TiTaW$_4$ (space group F$\bar{4}$3m) by rev-vdW-DF2 (remark: doubtful: it includes the strain energy of another functional's geometry) → formation energy 0.04 eV per atom